Relaxed structures from a DFT study of these cases:
- an N vacancy with added 2 H near the interface of Al2O3 on GaN(0001)
- an N vacancy near the interface of Al2O3 on GaN(0001)

They can include metastable forms and reference structures, such as a clean host or a free molecule. Learned potentials proposed many of the starting structures, and made any amorphous part.

A periodic cell (Al52Ga75H6N74O79, charge +5), relaxed in r2SCAN:
286
Lattice="11.4785 0 0 -0.4415 11.47 0 -0.3313 -0.3754 23.6772" pbc="T T T"
N 3.48 0.917 0.004
N 7.903 5.523 0.037
N 8.782 2.483 0.128
N 2.571 4.035 0.111
N 0.847 10.115 0.063
N 6.58 0.203 0.244
N 0.377 1.72 0.211
N 10.993 4.808 0.187
N 4.789 6.287 0.18
N 7.007 8.579 0.158
N 3.951 9.384 0.218
N 1.719 7.09 0.267
N 10.091 7.854 0.287
N 9.205 10.911 0.307
Ga 5.209 1.518 0.699
Ga 2.196 2.22 0.721
Ga 7.4 3.77 0.694
Ga 10.509 3.026 0.807
Ga 4.358 4.497 0.773
Ga 1.269 5.278 0.833
Ga 9.604 6.041 0.824
Ga 6.593 6.783 0.783
Ga 3.516 7.597 0.835
Ga 5.716 9.861 0.838
Ga 2.593 10.658 0.766
Ga 11.011 11.371 0.816
Ga 8.338 0.755 0.859
Ga 0.378 8.389 0.851
Ga 8.726 9.107 0.892
N 5.197 1.502 2.681
N 2.119 2.259 2.69
N 7.403 3.787 2.69
N 4.317 4.544 2.728
N 6.538 6.839 2.744
N 2.552 10.68 2.728
N 11.404 -0.036 2.76
N 8.297 0.745 2.787
N 10.507 3.025 2.753
N 1.236 5.322 2.768
N 9.613 6.073 2.769
N 3.446 7.614 2.772
N 0.359 8.388 2.787
N 8.732 9.142 2.818
N 5.661 9.91 2.773
Ga 3.44 0.999 3.341
Ga 5.646 3.275 3.339
Ga 6.514 0.242 3.362
Ga 0.361 1.755 3.367
Ga 8.724 2.537 3.369
Ga 2.556 4.034 3.357
Ga 10.942 4.811 3.382
Ga 7.843 5.556 3.371
Ga 4.769 6.326 3.36
Ga 1.679 7.104 3.391
Ga 10.059 7.859 3.39
Ga 6.962 8.623 3.4
Ga 3.881 9.415 3.362
Ga 0.802 10.174 3.399
Ga 9.182 10.939 3.393
N 6.489 0.26 5.32
N 3.399 1.027 5.313
N 0.324 1.778 5.343
N 8.703 2.545 5.335
N 5.611 3.306 5.309
N 2.515 4.071 5.325
N 10.913 4.837 5.347
N 7.824 5.595 5.338
N 4.733 6.363 5.329
N 3.847 9.438 5.326
N 1.638 7.127 5.353
N 10.031 7.883 5.353
N 6.938 8.663 5.355
N 0.756 10.194 5.359
N 9.151 10.957 5.359
Ga 8.248 0.76 5.943
Ga 5.164 1.528 5.931
Ga 10.465 3.055 5.939
Ga 7.368 3.814 5.938
Ga 4.28 4.576 5.924
Ga 1.194 5.341 5.948
Ga 6.499 6.877 5.936
Ga 3.41 7.654 5.913
Ga 0.308 8.408 5.939
Ga 5.612 9.953 5.939
Ga 2.526 10.719 5.935
Ga 11.349 0.001 5.965
Ga 2.084 2.301 5.956
Ga 9.583 6.104 5.964
Ga 8.709 9.165 5.951
N 8.214 0.765 7.925
N 5.124 1.548 7.894
N 10.438 3.08 7.915
N 7.338 3.831 7.906
N 4.237 4.607 7.899
N 6.471 6.916 7.906
N 3.366 7.685 7.898
N 0.282 8.428 7.927
N 8.697 9.174 7.928
N 5.584 9.982 7.909
N 2.491 10.747 7.904
N 11.319 0.018 7.973
N 2.05 2.354 7.953
N 1.151 5.388 7.956
N 9.557 6.126 7.957
Ga 4.695 6.396 8.439
Ga 1.609 7.176 8.43
Ga 3.37 1.058 8.524
Ga 0.282 1.83 8.502
Ga 8.667 2.552 8.501
Ga 5.56 3.324 8.49
Ga 7.766 5.617 8.494
Ga 6.909 8.716 8.501
Ga 3.819 9.476 8.486
Ga 0.751 10.198 8.501
Ga 9.079 10.959 8.518
Ga 6.434 0.298 8.555
Ga 2.483 4.148 8.568
Ga 10.87 4.845 8.553
Ga 10.013 7.91 8.556
N 5.512 3.351 10.446
N 4.643 6.434 10.386
N 6.365 0.347 10.545
N 3.301 1.085 10.5
N 0.248 1.827 10.531
N 8.647 2.555 10.451
N 7.7 5.632 10.493
O 1.6 7.265 10.521
N 6.89 8.767 10.466
N 3.766 9.487 10.453
N 0.722 10.19 10.498
N 2.421 4.262 10.616
N 10.835 4.843 10.573
N 10.023 7.881 10.562
N 9.074 10.947 10.553
Ga 11.295 0.012 10.796
Ga 7.294 3.808 11.002
Ga 9.458 6.092 11.027
Ga 6.385 6.967 10.964
Ga 3.43 7.722 11.002
Ga 2.022 2.402 11.057
Ga 10.355 3.047 11.129
Ga 4.273 4.678 11.053
Ga 8.652 9.151 11.133
Ga 5.536 10.021 11.111
Ga 2.47 10.762 11.085
Ga 8.16 0.794 11.16
Ga 5.022 1.628 11.167
Ga 1.03 5.494 11.268
Ga 0.194 8.512 11.34
H 8.17 0.769 12.7
O 7.257 3.423 12.833
O 0.473 6.487 12.789
O 6.261 7.337 12.768
O 1.821 2.551 12.902
O 4.761 4.822 12.861
O 3.585 7.472 12.939
O 5.142 9.982 12.922
O 4.565 2.055 13.029
O 8.822 8.656 12.999
O 2.449 10.756 12.97
O 10.248 2.833 13.076
O 9.192 6.01 13.063
H 10.128 6.335 13.082
O 0.027 9.422 13.062
H 2.803 7.813 13.399
Al 5.61 3.377 13.673
Al 7.745 7.401 13.655
Al 0.336 2.365 13.848
Al 8.572 2.774 13.873
Al 5.147 8.381 13.878
O 0.058 0.565 14.01
Al 0.982 10.745 13.995
Al 3.972 10.875 14.029
Al 10.195 8.929 14.119
Al 3.04 2.345 14.24
Al 3.949 5.71 14.163
Al 0.511 6.304 14.592
O 8.617 1.198 14.759
O 2.324 6.107 14.817
O 6.761 8.661 14.841
O 11.007 4.844 14.928
O 3.126 0.695 15.015
O 4.019 3.861 14.961
Al 9.237 5.441 15.029
O 10.47 7.436 15.036
O 4.016 9.326 14.995
O 6.445 2.779 15.112
O 7.679 6.305 15.053
O 5.014 6.764 15.076
O 5.49 0.302 15.158
Al 10.14 0.363 15.177
O 9.367 10.108 15.175
O 1.409 2.618 15.271
O 8.653 3.815 15.291
O 0.918 10.033 15.536
Al 6.998 1.02 15.564
Al 7.845 9.566 15.939
Al 6.502 7.256 16.068
Al 4.239 0.683 16.425
O 10.708 1.261 16.578
Al 7.391 3.439 16.637
Al 2.403 6.403 16.608
O 7.165 10.987 16.583
Al 4.44 3.939 16.72
Al -0.3 4.865 16.727
O 0.678 6.284 16.69
Al 4.048 9.089 16.733
Al 0.893 1.938 16.797
O 9.585 5.736 16.89
O 2.543 8.129 16.933
O 8.128 8.112 16.871
Al 1.079 9.254 17.031
Al 9.806 7.523 17.092
O 6.86 1.787 17.203
O 4.069 2.271 17.247
O 6.06 4.485 17.347
O 5.4 8.026 17.32
O 3.29 5.13 17.425
O 0.098 3.376 17.518
O -0.594 8.872 17.474
O 4.016 10.732 17.482
O 8.768 3.612 17.875
Al 9.92 2.282 17.952
Al 7.379 0.408 18.099
O 1.805 1.239 18.084
O 8.887 0.999 18.62
O 1.701 9.847 18.597
Al 9.114 5.245 18.711
O 9.796 7.132 18.932
Al 3.466 2.281 18.989
Al 5.172 7.67 19.069
Al 10.375 9.269 19.169
O 6.027 10.892 19.244
Al 1.687 -0.057 19.326
O 2.228 3.603 19.32
Al 5.959 4.652 19.274
O 10.865 4.942 19.259
O -0.474 10.957 19.342
Al 3.027 5.265 19.398
O 4.728 6.004 19.369
O 1.76 6.592 19.373
O 3.854 8.803 19.396
O 8.791 10.043 19.391
Al 4.213 10.645 19.431
O 10.852 2.075 19.498
Al 0.43 3.474 19.504
O 4.886 3.27 19.634
O 3.546 0.602 19.672
O 7.617 5.173 19.685
Al 2.047 8.393 19.689
Al 10.062 0.441 19.778
Al -0.114 6.621 19.808
O 6.585 8.134 19.917
Al 7.193 9.73 19.901
O 0.199 8.421 20.089
O 1.692 -0.278 21.193
O 6.808 2.106 21.317
O 0.612 3.696 21.338
O 3.127 5.126 21.286
O 9.401 0.632 21.433
O 4.08 10.597 21.359
O 5.869 4.784 21.485
O 10.794 6.264 21.511
O 2.122 8.628 21.487
O 3.491 2.309 21.574
Al 5.316 2.942 21.612
O 9.05 3.857 21.573
Al 3.277 0.468 21.736
Al 7.675 5.139 21.682
O 8.078 6.93 21.708
O 4.901 7.64 21.727
O 10.113 9.267 21.736
O 7.303 9.78 21.66
Al 0.563 9.592 21.817
Al 8.408 2.14 21.927
Al 2.318 3.656 21.924
Al 6.696 8.086 21.904
Al 10.662 4.517 22.022
Al 4.542 5.904 22.009
Al 9.691 7.523 22.138
Al 3.739 8.993 22.058
Al 8.834 10.473 22.177
H 6.28 -0.204 22.9
H 0.015 1.322 22.868
H 1.391 6.741 22.924
N 5.314 2.898 23.657

A periodic cell (Al52Ga75H6N74O79, charge +4, net moment 1 μB), relaxed in r2SCAN:
286
Lattice="11.4785 0 0 -0.4415 11.47 0 -0.3313 -0.3754 23.6772" pbc="T T T"
N 7.903 5.522 0.032
N 8.78 2.484 0.12
N 2.566 4.036 0.099
N 7.007 8.578 0.15
N 0.846 10.114 0.05
N 6.579 0.203 0.234
N 0.375 1.72 0.199
N 10.992 4.809 0.18
N 4.788 6.288 0.174
N 3.952 9.384 0.209
N 1.718 7.09 0.257
N 10.093 7.849 0.272
N 9.204 10.906 0.3
Ga 5.208 1.518 0.693
Ga 2.195 2.221 0.711
Ga 7.397 3.769 0.689
Ga 8.337 0.754 0.849
Ga 10.506 3.026 0.8
Ga 4.355 4.497 0.765
Ga 1.268 5.279 0.827
Ga 9.603 6.042 0.82
Ga 6.592 6.783 0.779
Ga 3.515 7.599 0.828
Ga 0.377 8.389 0.841
Ga 5.716 9.86 0.832
Ga 2.593 10.657 0.756
Ga 11.01 11.37 0.806
Ga 8.726 9.102 0.884
N 11.401 -0.036 2.745
N 5.195 1.503 2.671
N 2.117 2.261 2.676
N 10.502 3.028 2.74
N 7.4 3.789 2.682
N 4.313 4.546 2.72
N 6.534 6.84 2.737
N 2.55 10.68 2.715
N 8.292 0.746 2.774
N 1.232 5.324 2.76
N 9.609 6.075 2.762
N 3.441 7.615 2.765
N 0.355 8.387 2.775
N 8.728 9.14 2.805
N 5.659 9.911 2.765
Ga 3.437 1 3.333
Ga 5.643 3.276 3.335
Ga 6.512 0.243 3.358
Ga 0.357 1.758 3.356
Ga 8.72 2.538 3.365
Ga 2.552 4.035 3.354
Ga 10.938 4.812 3.378
Ga 7.839 5.558 3.367
Ga 4.766 6.328 3.357
Ga 1.674 7.106 3.389
Ga 10.056 7.861 3.387
Ga 6.959 8.624 3.399
Ga 3.878 9.416 3.357
Ga 0.798 10.174 3.389
Ga 9.177 10.939 3.382
N 6.485 0.261 5.311
N 3.396 1.028 5.296
N 0.317 1.785 5.318
N 8.697 2.547 5.324
N 5.607 3.308 5.3
N 2.509 4.075 5.319
N 10.907 4.841 5.338
N 7.817 5.598 5.329
N 4.727 6.367 5.323
N 10.024 7.887 5.344
N 6.932 8.665 5.349
N 3.841 9.439 5.317
N 0.75 10.195 5.34
N 9.141 10.957 5.336
N 1.63 7.129 5.351
Ga 11.339 0.007 5.949
Ga 8.247 0.76 5.945
Ga 5.159 1.529 5.927
Ga 2.076 2.297 5.947
Ga 10.46 3.056 5.937
Ga 7.366 3.817 5.939
Ga 4.277 4.577 5.919
Ga 1.185 5.342 5.949
Ga 6.495 6.88 5.94
Ga 3.404 7.657 5.911
Ga 0.297 8.416 5.942
Ga 5.605 9.956 5.939
Ga 2.517 10.721 5.93
Ga 9.575 6.109 5.961
Ga 8.704 9.173 5.956
N 11.307 0.028 7.911
N 8.214 0.767 7.915
N 5.121 1.552 7.885
N 2.043 2.345 7.926
N 10.429 3.087 7.9
N 7.335 3.839 7.902
N 4.235 4.61 7.888
N 9.544 6.131 7.94
N 6.462 6.92 7.906
N 3.353 7.687 7.896
N 0.265 8.438 7.929
N 8.69 9.182 7.923
N 5.569 9.985 7.903
N 2.48 10.75 7.888
N 1.14 5.387 7.966
Ga 4.685 6.4 8.441
Ga 1.592 7.184 8.408
Ga 3.365 1.056 8.516
Ga 0.266 1.813 8.51
Ga 8.664 2.552 8.499
Ga 5.561 3.327 8.488
Ga 2.483 4.128 8.542
Ga 7.764 5.624 8.512
Ga 6.903 8.727 8.501
Ga 3.802 9.484 8.488
Ga 0.719 10.236 8.504
Ga 9.103 10.972 8.547
Ga 6.435 0.302 8.552
Ga 10.84 4.85 8.557
Ga 9.99 7.906 8.564
N 8.644 2.563 10.448
N 5.518 3.355 10.441
N 4.618 6.439 10.387
N 0.712 10.237 10.45
N 6.359 0.351 10.535
N 3.307 1.084 10.489
N 0.246 1.86 10.469
N 7.693 5.644 10.499
N 6.867 8.77 10.461
N 3.747 9.487 10.451
N 9.068 10.955 10.521
N 2.448 4.229 10.582
N 10.805 4.873 10.578
O 1.561 7.246 10.597
N 9.996 7.88 10.565
Ga 2.001 2.375 11.042
Ga 7.298 3.815 11.01
Ga 6.365 6.974 10.959
Ga 3.41 7.73 11.021
Ga 8.169 0.783 11.145
Ga 10.367 3.046 11.102
Ga 4.281 4.675 11.05
Ga 1.059 5.426 11.142
Ga 8.629 9.178 11.127
Ga 5.518 10.029 11.105
Ga 2.443 10.77 11.08
Ga 11.28 0.062 11.152
Ga 5.021 1.631 11.162
Ga 9.428 6.109 11.172
Ga 0.153 8.614 11.226
H 8.161 0.773 12.687
O 7.246 3.389 12.837
O 6.248 7.326 12.771
O 1.825 2.534 12.894
O 4.752 4.827 12.862
H 10.995 5.891 12.869
O 0.469 6.125 12.904
O 5.117 9.991 12.912
O 4.568 2.059 13.021
O 3.566 7.467 12.951
O 8.771 8.616 12.986
O 2.422 10.753 12.971
O 10.278 2.841 13.066
O 9.101 5.958 13.076
O 0.064 9.248 13.07
H 2.834 7.882 13.435
Al 7.797 7.216 13.551
Al 5.606 3.378 13.67
Al 0.348 2.317 13.842
Al 8.61 2.787 13.844
Al 5.174 8.402 13.88
Al 0.919 10.678 13.94
Al 3.951 10.886 14.035
O 0.069 0.548 14.133
Al 10.154 8.846 14.079
Al 3.041 2.345 14.237
Al 3.94 5.727 14.166
O 8.631 1.224 14.752
Al 0.512 6.247 14.776
O 2.324 6.135 14.857
O 6.698 8.709 14.875
O 3.201 0.721 15.017
O 3.991 3.877 14.958
O 10.983 4.805 15.031
Al 9.242 5.453 14.952
O 3.984 9.321 14.98
O 6.382 2.794 15.147
O 7.677 6.331 15.084
O 5.007 6.765 15.086
O 10.488 7.411 15.073
O 9.376 10.075 15.135
O 5.545 0.256 15.163
Al 10.121 0.339 15.218
O 1.414 2.6 15.27
O 8.616 3.834 15.262
O 0.979 10.03 15.516
Al 7.019 1.038 15.557
Al 7.836 9.575 15.898
Al 6.502 7.295 16.047
Al 4.297 0.69 16.418
O 10.684 1.227 16.634
Al 7.398 3.457 16.621
O 7.254 11.025 16.582
Al 4.462 3.929 16.701
O 0.692 6.235 16.731
Al 2.425 6.396 16.651
Al 4.048 9.089 16.712
Al 0.882 1.909 16.785
Al -0.369 4.857 16.839
O 9.541 5.772 16.913
O 8.121 8.155 16.878
O 2.546 8.124 16.961
Al 1.092 9.27 17.02
Al 9.786 7.551 17.07
O 6.885 1.796 17.203
O 4.095 2.268 17.253
O 5.389 8.03 17.323
O 6.068 4.482 17.362
O 3.316 5.116 17.443
O 0.107 3.338 17.536
O -0.579 8.876 17.465
O 4.03 10.73 17.478
O 8.793 3.624 17.859
Al 9.919 2.273 17.979
Al 7.398 0.416 18.098
O 1.809 1.245 18.088
O 1.712 9.857 18.594
O 8.867 1.031 18.689
Al 9.091 5.277 18.694
O 9.796 7.177 18.944
Al 3.466 2.279 18.975
Al 5.174 7.674 19.064
O 10.883 4.969 19.173
Al 10.373 9.257 19.161
O 6.034 10.892 19.231
Al 1.689 -0.054 19.322
O 2.235 3.602 19.329
Al 5.959 4.65 19.262
O -0.471 10.952 19.343
Al 3.041 5.259 19.399
O 4.736 6.009 19.383
O 1.773 6.594 19.369
O 3.862 8.808 19.413
O 8.798 10.054 19.399
Al 4.218 10.648 19.419
O 10.856 2.076 19.53
Al 0.437 3.472 19.483
O 4.884 3.274 19.644
O 3.554 0.605 19.673
O 7.615 5.174 19.686
Al 2.059 8.399 19.679
Al 10.07 0.435 19.794
Al -0.106 6.634 19.787
O 6.59 8.134 19.912
Al 7.197 9.73 19.89
O 0.214 8.429 20.086
O 1.697 -0.277 21.189
O 6.807 2.104 21.316
O 0.608 3.721 21.318
O 3.13 5.13 21.286
O 9.41 0.628 21.449
O 4.088 10.603 21.357
O 5.872 4.783 21.491
O 10.785 6.254 21.481
O 2.128 8.628 21.482
O 3.488 2.31 21.575
Al 5.314 2.944 21.603
O 9.05 3.856 21.565
Al 3.282 0.47 21.728
Al 7.673 5.137 21.68
O 8.076 6.927 21.703
O 4.906 7.641 21.727
O 10.113 9.259 21.728
O 7.301 9.78 21.652
Al 0.567 9.589 21.803
Al 8.409 2.136 21.919
Al 2.315 3.659 21.91
Al 6.697 8.086 21.896
Al 10.659 4.516 22.02
Al 4.546 5.906 22.003
Al 3.745 8.997 22.047
Al 9.691 7.518 22.122
Al 8.834 10.465 22.172
H 6.276 -0.205 22.89
H 0.011 1.321 22.856
H 1.395 6.741 22.913
N 3.148 0.542 23.673
N 5.312 2.898 23.651

A periodic cell (Al52Ga75H6N74O79, charge +5), relaxed in HSE06:
286
Lattice="11.4785 0 0 -0.4415 11.47 0 -0.3313 -0.3754 23.6772" pbc="T T T"
N 3.479 0.919 0.005
N 7.901 5.523 0.04
N 8.78 2.484 0.132
N 2.564 4.036 0.101
N 0.846 10.117 0.064
N 6.579 0.204 0.246
N 0.374 1.721 0.215
N 10.992 4.808 0.188
N 4.786 6.291 0.178
N 7.006 8.58 0.156
N 3.95 9.386 0.213
N 1.716 7.092 0.269
N 10.093 7.851 0.272
N 9.207 10.909 0.299
Ga 5.208 1.519 0.698
Ga 2.194 2.223 0.716
Ga 7.396 3.77 0.692
Ga 10.505 3.027 0.808
Ga 4.352 4.5 0.765
Ga 1.268 5.281 0.83
Ga 9.602 6.044 0.819
Ga 6.59 6.785 0.778
Ga 3.513 7.601 0.831
Ga 0.375 8.39 0.847
Ga 5.714 9.862 0.834
Ga 2.593 10.659 0.761
Ga 11.008 11.372 0.815
Ga 8.338 0.752 0.854
Ga 8.727 9.105 0.881
N 5.193 1.506 2.679
N 2.114 2.263 2.687
N 7.399 3.791 2.688
N 4.311 4.548 2.724
N 6.532 6.842 2.74
N 2.548 10.683 2.725
N 11.399 -0.034 2.759
N 8.293 0.747 2.783
N 10.502 3.03 2.752
N 1.231 5.325 2.767
N 9.608 6.077 2.765
N 3.44 7.618 2.771
N 0.353 8.391 2.785
N 8.727 9.144 2.809
N 5.657 9.912 2.77
Ga 3.436 1.003 3.334
Ga 5.641 3.279 3.333
Ga 6.51 0.244 3.356
Ga 0.355 1.76 3.361
Ga 8.718 2.54 3.365
Ga 2.552 4.038 3.353
Ga 10.937 4.816 3.377
Ga 7.837 5.56 3.365
Ga 4.765 6.33 3.354
Ga 1.673 7.108 3.389
Ga 10.053 7.863 3.384
Ga 6.957 8.626 3.394
Ga 3.877 9.418 3.356
Ga 0.797 10.178 3.394
Ga 9.176 10.94 3.387
N 6.482 0.263 5.315
N 3.394 1.032 5.305
N 0.315 1.786 5.338
N 8.694 2.551 5.331
N 5.605 3.312 5.303
N 2.508 4.077 5.324
N 10.905 4.844 5.342
N 7.816 5.601 5.331
N 4.726 6.369 5.325
N 10.022 7.889 5.347
N 6.93 8.666 5.35
N 3.84 9.442 5.321
N 1.629 7.132 5.359
N 0.748 10.2 5.359
N 9.141 10.96 5.354
Ga 8.24 0.766 5.937
Ga 5.159 1.534 5.923
Ga 2.079 2.303 5.943
Ga 10.455 3.064 5.933
Ga 7.362 3.822 5.935
Ga 4.277 4.582 5.916
Ga 1.183 5.342 5.942
Ga 6.493 6.881 5.936
Ga 3.406 7.658 5.904
Ga 0.294 8.416 5.933
Ga 8.699 9.169 5.946
Ga 5.605 9.957 5.934
Ga 2.522 10.724 5.924
Ga 11.337 0.011 5.954
Ga 9.572 6.111 5.956
N 8.203 0.774 7.917
N 5.119 1.558 7.886
N 2.045 2.354 7.937
N 10.426 3.097 7.909
N 7.333 3.843 7.903
N 4.234 4.615 7.889
N 9.543 6.136 7.94
N 6.459 6.92 7.906
N 3.355 7.69 7.897
N 0.266 8.438 7.936
N 8.683 9.176 7.923
N 5.57 9.988 7.904
N 2.487 10.753 7.892
N 11.303 0.034 7.965
N 1.137 5.389 7.968
Ga 4.685 6.401 8.441
Ga 1.596 7.182 8.381
Ga 6.424 0.303 8.549
Ga 3.368 1.063 8.513
Ga 0.273 1.85 8.482
Ga 8.657 2.56 8.497
Ga 5.558 3.333 8.485
Ga 2.487 4.141 8.542
Ga 7.763 5.628 8.509
Ga 6.894 8.721 8.498
Ga 3.808 9.481 8.485
Ga 0.742 10.221 8.472
Ga 9.061 10.961 8.505
Ga 10.837 4.863 8.559
Ga 9.987 7.905 8.562
N 8.643 2.564 10.446
N 5.513 3.36 10.438
N 4.617 6.444 10.389
N 3.741 9.486 10.45
N 6.354 0.35 10.536
N 3.305 1.089 10.487
N 0.242 1.856 10.509
N 7.695 5.647 10.494
N 6.868 8.775 10.46
N 0.714 10.252 10.469
N 9.061 10.948 10.536
N 2.44 4.239 10.583
N 10.806 4.871 10.581
O 1.553 7.267 10.626
N 10 7.883 10.563
Ga 11.266 0.053 10.747
Ga 2.023 2.391 11.05
Ga 7.292 3.823 11.006
Ga 6.367 6.973 10.96
Ga 3.412 7.731 11.032
Ga 8.149 0.801 11.149
Ga 10.347 3.062 11.124
Ga 4.28 4.682 11.056
Ga 8.624 9.155 11.138
Ga 5.516 10.027 11.109
Ga 2.469 10.778 11.086
Ga 5.024 1.639 11.16
Ga 1.053 5.437 11.153
Ga 9.425 6.11 11.18
Ga 0.153 8.603 11.234
H 8.181 0.744 12.69
O 7.239 3.382 12.823
O 6.259 7.33 12.767
O 1.827 2.53 12.89
O 4.739 4.816 12.87
H 10.994 5.903 12.889
O 0.471 6.115 12.913
O 5.107 9.982 12.911
O 4.563 2.055 13.015
O 3.571 7.467 12.952
O 8.782 8.62 12.985
O 0.034 9.315 13.038
O 2.418 10.753 12.969
O 10.269 2.84 13.067
O 9.104 5.97 13.073
H 2.846 7.868 13.45
Al 7.8 7.229 13.563
Al 5.602 3.368 13.674
Al 0.347 2.32 13.832
Al 8.587 2.805 13.862
Al 5.176 8.391 13.885
O 0.049 0.522 13.967
Al 0.94 10.675 13.963
Al 3.957 10.875 14.045
Al 10.167 8.846 14.082
Al 3.046 2.325 14.236
Al 3.95 5.715 14.185
O 8.637 1.223 14.731
Al 0.518 6.23 14.796
O 2.335 6.124 14.867
O 6.712 8.708 14.861
O 3.198 0.694 15.014
O 4.01 3.855 14.968
O 10.985 4.796 15.049
Al 9.255 5.473 14.966
O 10.512 7.403 15.046
O 3.989 9.317 14.987
O 6.42 2.778 15.122
O 7.69 6.348 15.091
O 5.021 6.771 15.075
O 9.381 10.081 15.117
O 5.54 0.265 15.159
Al 10.137 0.34 15.155
O 1.416 2.552 15.252
O 8.612 3.857 15.263
Al 7.026 1.032 15.549
O 0.925 10.036 15.531
Al 7.846 9.58 15.885
Al 6.507 7.308 16.046
Al 4.299 0.68 16.422
O 10.715 1.227 16.563
Al 7.405 3.451 16.62
O 7.245 11.022 16.559
Al 4.461 3.918 16.721
O 0.695 6.229 16.73
Al 2.423 6.392 16.664
Al 4.044 9.083 16.723
Al 0.899 1.903 16.786
Al -0.376 4.86 16.867
O 9.538 5.782 16.916
O 2.534 8.126 16.946
O 8.114 8.169 16.879
Al 1.074 9.258 17.028
Al 9.758 7.551 17.124
O 6.893 1.79 17.192
O 4.089 2.256 17.256
O 5.384 8.021 17.323
O 6.07 4.46 17.363
O 3.32 5.112 17.446
O 0.116 3.326 17.523
O -0.594 8.866 17.485
O 4.03 10.724 17.479
O 8.814 3.616 17.843
Al 9.94 2.262 17.945
Al 7.408 0.406 18.08
O 1.809 1.239 18.095
O 8.898 1.003 18.632
O 1.701 9.848 18.594
Al 9.091 5.261 18.7
Al 3.467 2.274 18.986
O 9.781 7.15 18.961
O 10.899 4.965 19.141
Al 5.173 7.674 19.069
Al 10.387 9.276 19.186
O 6.044 10.893 19.223
Al 1.698 -0.06 19.33
O 2.236 3.598 19.333
Al 5.958 4.644 19.268
Al 3.047 5.253 19.407
O 4.741 6.007 19.383
O 1.778 6.592 19.368
O 3.858 8.808 19.407
O 8.806 10.054 19.422
Al 4.225 10.646 19.423
O -0.465 10.961 19.36
O 10.85 2.078 19.512
Al 0.44 3.464 19.481
O 4.877 3.277 19.645
O 3.554 0.598 19.674
O 7.617 5.154 19.687
Al 2.055 8.395 19.685
Al 10.067 0.443 19.791
Al -0.106 6.626 19.785
O 6.584 8.144 19.919
Al 7.2 9.735 19.899
O 0.212 8.415 20.087
O 1.704 -0.282 21.195
O 6.807 2.12 21.329
O 0.606 3.719 21.315
O 3.134 5.125 21.289
O 9.4 0.634 21.442
O 4.089 10.601 21.357
O 5.871 4.785 21.495
O 10.778 6.243 21.474
O 2.125 8.629 21.485
O 3.49 2.306 21.578
Al 5.312 2.949 21.616
O 9.051 3.856 21.577
Al 3.284 0.466 21.734
Al 7.673 5.133 21.689
O 8.073 6.924 21.707
O 4.904 7.641 21.731
O 10.124 9.259 21.733
O 7.307 9.777 21.659
Al 0.574 9.593 21.818
Al 8.405 2.141 21.932
Al 2.316 3.657 21.909
Al 6.697 8.086 21.901
Al 10.659 4.512 22.027
Al 4.547 5.906 22.006
Al 3.743 8.997 22.049
Al 9.691 7.514 22.12
Al 8.84 10.466 22.167
H 6.276 -0.205 22.904
H 0.007 1.322 22.874
H 1.391 6.744 22.928
N 5.309 2.9 23.663
